| crystal | space group | case | method | remark | result |
|---|---|---|---|---|---|
| HfZrO4 | Pc | Y on Zr's site next to a vacancy of O, polar orthorhombic phase, Hf and Zr in alternate (001) planes, charge 0, spin 1/2, on the O site with 1 Hf and 2 Zr at a mean 2.11 Å, about C1 symmetry, nucleus: O with 2 Zr at 2.06 to 2.28 Å and 2 Hf at 2.13 to 2.25 Å, 5.48 Å from the atom with the most spin | DD-PBE0 on HSE06 geometries | - | ¹⁷O hyperfine coupling (Axx + Ayy + Azz)/3 -9.73 MHz; ¹⁷O anisotropic HFCC A_aniso (A∥ = A_iso + 2A_aniso) -1.67 MHz; ¹⁷O nuclear quadrupole coupling e²Qq/h -1.11 MHz; spin-up minus spin-down electron count in the atom's Voronoi cell 0.010 electrons |
| non-crystalline Ga-Zn oxide of metal composition Ga:Zn = 1:2 | - | Zn atom (bonded to 4 O at 1.89 to 2.09 Å), defect-free, quenched sample 4 | HSE06 on r2SCAN geometries | such values missed their lab check; a learned potential made the glass | QCC C_Q for Zn-67 25.4 MHz |
| reaction Ni(iPr-amd)2* → Ni(iPr-amd)* + iPr-amd* on Al-terminated NiAl(100) | - | iPr-amd: N,N'-diisopropylacetamidinate | harmonic transition-state theory on r2SCAN+rVV10//rev-vdW-DF2 | the same calculation in rev-vdW-DF2 missed its lab check on barriers; the path may rise further; only an estimate, as no saddle converged | log₁₀(k_−1/s⁻¹), reverse step, per site with θ = 1 for each reacting adsorbate, T = 300 °C -42.8; log10 of the reactive uptake coefficient per gas-surface collision at T = 300 °C -0.7 |
| the reaction Al(iPr-amd)(CH3)* → Al(CH3)* + iPr-amd* on Co(0001) | - | iPr-amd: N,N'-diisopropylacetamidinate | optB88-vdW//rev-vdW-DF2 | this method puts whole depositions too far uphill | ΔEr (each adsorbed species calculated separately) 0.31 eV |
| amorphous mixed oxide of indium, gallium and zinc in the atomic proportions 1:1:2 | - | O atom (bonded to 2 Ga and 1 Zn; 2.59 Å from the defect) at interstitial H (charge -1; as a hydroxyl; nearest metals Zn at 2.5 Å, Ga at 2.5 Å, Zn at 2.6 Å, Ga at 2.7 Å and Zn at 2.8 Å) | HSE06 on r2SCAN geometries | such values missed their lab check; a learned potential made the glass; metals trap two of the electrons, and in HSE06 such forms are almost never as stable as charge +1; includes a lasting rearrangement of the glass | ¹⁷O C_Q 5.32 MHz |
| T-phase (P42/nmc) HfO2 (100) film with 8 layers of metal ions and vacuum on both sides | - | indexed on a 3.6 × 3.6 × 5.2 Å cell, with 4 H2O taken up on each face per 37 Å² cell | one-shot HSE06 on r2SCAN+rVV10 orbitals and geometries | not checked against measurements; it may have no barrier to the lower form; some molecules are loosely bound and turn easily; sensitive to the arrangement of H; only metastable; the k-mesh can miss a band edge | electron affinity relative to the lower of the film's two vacuum levels 1.73 eV |
| gaseous GaCl2(OCH2CF3) | - | name: dichloro(2,2,2-trifluoroethoxo)gallium | binary-encounter-Bethe (BEB) theory on G0W0 levels//ωB97X-D3(BJ) | not checked against measurements | kiz (Maxwellian, Te = 2 eV) 1.8e-16 m³/s; kiz (Maxwellian, Te = 3 eV) 2e-15 m³/s; kiz (Maxwellian, Te = 5 eV) 1.6e-14 m³/s; kiz (Maxwellian, Te = 10 eV) 9.7e-14 m³/s |
| InGaZnO4 | P2/m | Li on Zn's site next to Li on Zn's site, Ga and Zn ordered in rows, charge -1, spin 1/2, about Cs symmetry, nucleus: O with 1 Li at 1.95 Å and 3 In at 2.12 to 2.14 Å, 2.87 Å from the atom with the most spin, mean of 2 alike | PBEsol on HSE06 geometries | - | ¹⁷O hyperfine coupling (Axx + Ayy + Azz)/3 -2.95 MHz; ¹⁷O anisotropic HFCC A_aniso (A∥ = A_iso + 2A_aniso) -7.17 MHz; ¹⁷O nuclear quadrupole coupling e²Qq/h 2.53 MHz; spin-up minus spin-down electron count in the atom's Voronoi cell 0.044 electrons |
| Si3Ge (P-4m2) with Mn on 2.08% of the Si sites (7.5×10²⁰ cm⁻³) | - | ordered alloy, periodic array of neutral dopants, site beside 2 Si and 2 Ge, at the undoped r2SCAN lattice, site symmetry mm2, no spin-orbit coupling | LAK on r2SCAN geometries | not checked against measurements; another form is close in energy, and other methods may prefer it; its carriers are neither clearly free nor bound; the valence band edge is ill-defined | calculated centroid of the second-lowest majority-spin impurity band in the band gap, measured from the valence band maximum 0.51 eV; calculated second-lowest majority-spin in-gap impurity band bottom above the VBM 0.31 eV; calculated E_top of the second-lowest majority-spin gap impurity band, referenced to EV 0.83 eV; filled fraction of the second-lowest in-gap impurity band (majority spin) 5 %; second-lowest majority-spin in-gap impurity-band weight on Mn 25 %; projected weight on the manganese dopant's neighbours of the second-lowest majority-spin impurity band in the band gap 31 % |
| indium phosphide (InP) | - | oxygen-hydrogen pair (O_P–H_i), charge +1, spin 1/2, about C3v symmetry | HSE06 | this charge is never the stable one | total hydrogen spin population 0.26 electrons; total indium spin population 0.38 electrons; total oxygen spin population 0.06 electrons; total phosphorus spin population 0.31 electrons |
| parallel-stacked MgCl2 on top of PtS2, halfway from AbC AbC to AbC BcA stacking | - | sites lettered from the bottom, anions in capitals, strained to a common lattice | r2SCAN+rVV10 | not checked against measurements | ΔE_stack vs. AbC AbC 11.45 meV per unit cell; interlayer gap Δz between the interfacial atomic planes 3.229 Å; Δφ (electrostatic potential in vacuum, above minus below) 138.5 mV |
| wurtzite AlN | P63mc | Zn on Al's site next to Zn on Al's site, charge 0, spin 1, about Cs symmetry, nucleus: N with 3 Al at 1.85 to 1.89 Å and 1 Zn at 1.97 Å, 3.24 Å from the atom with the most spin, mean of 2 alike | PBEsol on HSE06 geometries | not a gapped ground state in this method; sensitive to the k-mesh | isotropic part of the nitrogen-14 hyperfine tensor 0.99 MHz; dipolar hyperfine coupling T of ¹⁴N (A∥ = A_iso + 2T) 1.31 MHz; CQ(¹⁴N) 0.92 MHz; spin-up minus spin-down electron count in the atom's Voronoi cell 0.075 electrons |
| Si3H8 adsorbed on O-precovered (17.0 nm⁻²) Si-terminated Mo3Si(110) | - | 1.35 nm² cell | rev-vdW-DF2 | the surface itself rearranges; the layer rearranges into a lower form than its reference; an adsorbed state may be short-lived; it may split as it lands; the layer has a lower arrangement that the search missed; the search may have missed a lower arrangement of the layer; may include a further rebuilding of the surface | net Bader charge of the adsorbate 0.12 e; work-function difference between the surface with and without the adsorbate -0.59 eV; highest-frequency harmonic mode of the adsorbate 2191 cm^-1 |
| (100) ScF3 at the fivefold site | - | reaction Sc(dmae)3* → Sc vacancy + Sc(dmae)3(g) (dmae = 2-dimethylaminoethoxide) at a top Sc atom (originally bonded to 5 F), 1.62 nm² cell | r2SCAN+rVV10 | not checked against measurements; crowded by its periodic images; includes a rearrangement of the surface; the vacancy's form may be peculiar to r2SCAN+rVV10 | etch product desorption energy 6.91 eV |
| clean Ru(0001) | - | band of the rock of CH2 bonded to three Ru (mixed with the wag of CH2 bonded to three Ru; one mode per cell) at the reacting site after the step Me* → CH2* + H* (earlier: Me is adsorbed alone), 1.0 nm² cell | rev-vdW-DF2 | not checked against measurements; the product may have lower forms | out-of-plane IR intensity per cell 0.4 km/mol |
| wurtzite AlN co-doped with Zn (16.7% of cation sites) and Hf (16.7% of cation sites) | - | (0001) film at +3% biaxial strain, one quasi-random Al32Zn8Hf8N48 cell, lowest unconstrained path found for polarization reversal in 48 formula units | r2SCAN+rVV10 | - | V/N_cation at the transition state 23.18 Å^3; (c/a)_TS 1.476; calculated band gap (at the transition state) 2.04 eV |